| compound | symmetry | system | method | remark | result | measured |
|---|---|---|---|---|---|---|
| fluorite-type cobalt disilicide | - | +2% uniaxial deformation along [111] | r2SCAN | - | density of states within about 0.2 eV of the Fermi energy 0.338 states/eV per atom; average Fermi velocity 7.613 10⁵ m/s | - |
| YScTaNbO₈ | P2, #3 | - | r2SCAN | - | electron band mass 2.25 m₀ | - |
| WZrN₂ | P6₃/mmc, #194 | - | PET-OMat-S (machine-learned potential) | - | volume per atom 11.2 Å³ per atom | - |
| ordered Hf₀.₂₅Zr₀.₇₅O₂ | P4/mmm, #123 | under 7.5 GPa | PBEsol | - | volume per atom 10.5 Å³ per atom | - |
| FePO3 | R3m | - | RPBE | - | net spin moment 0.00 μB/atom | - |
| Al₆P₃AsSb₂ | Pm, #6 | at the lattice parameters of Ga₆P₃AsSb₂ | PBE | - | calculated E_g (direct) 0.642 eV | - |
| HfZr3Se8 | C2/m | - | PBEsol | - | volume per atom 24.8 Å³ per atom | - |
| S | P3221 | -3% uniaxial strain along [1-100] | HSE06 | - | calculated energy gap 2.67 eV | unstrained S (Fddd): band gap 2.6 eV (300 K) |
| InSe (indium(II) selenide) | - | ultrathin sheet | PBEsol | - | electron affinity (EA) 4.36 eV | - |
| W₂MoSi₆ | C222, #21 | under biaxial strain of +0.5% in the (001) plane | PET-OMAD-S (machine-learned potential) | - | E_strained − E_unstrained 0.765 meV per atom; mean in-plane normal stress in the tension-positive convention 1.833 GPa | - |
| BaAl₂HfO₆ | R3, #146 | - | PBEsol | - | electron band mass 0.40 m₀ | - |
| antifluorite dimagnesium germanide | Fm-3m, #225 | - | PBEsol | doubtful: the gap is so narrow that the bands may be crossed or inverted | calculated E_g (direct) 1.038 eV | smallest direct gap 1.64 eV (antifluorite, E0 transition at k = 0, tentative assignment, electroreflectance) |